Compound; Symmetry; Case; Theory; Surface enhancement of the magnetic moment of the most magnetic element [μ_B]
Mn2Co3Si; P-3m1; -; the study of a magnetic slab (r²SCAN); 0.53
MgRuO4; I41md; face: (1 0 0); the study of a magnetic slab (r²SCAN); -0.57